Ge on Y's site next to Si on Y's site in cubic Y2O3 [Ia-3] (charge +1, spin 1/2, on the Y site with 6 O at a mean 2.28 Å and the Y site with 6 O at a mean 2.28 Å, about C1 symmetry, nucleus: O with 3 Y at 2.17 to 2.24 Å, 2.59 Å from the atom with the most spin, the lower in isotropic coupling's size of 2 such) was studied in DD-PBE0 on HSE06 geometries (remark: this charge is never the stable one), where its ¹⁷O Fermi contact term equals -40.1 MHz, its ¹⁷O anisotropic hfi parameter (A∥ − a)/2 equals -9.68 MHz, its C_Q(¹⁷O) equals -1.84 MHz and its atomic spin population (Voronoi partitioning) equals 0.073 electrons. Zr-site Ni in baddeleyite (ZrO₂) (charge -1, spin 1/2, about C1 symmetry, nucleus: O with 3 Zr at 2.13 to 2.39 Å and 1 Ni at 2.19 Å, 2.19 Å from the atom with the most spin) was studied in DD-PBE0 on HSE06 geometries, where its ¹⁷O Fermi contact term equals -7.77 MHz, its ¹⁷O anisotropic hfi parameter (A∥ − a)/2 equals 1.12 MHz, its C_Q(¹⁷O) equals -2.92 MHz and its atomic spin population (Voronoi partitioning) equals -0.011 electrons.